{"compound": "Ti4V4Fe15Si9", "space_group": "F-43m", "method": "r²SCAN", "computed electronic band gap [eV]": 0.0}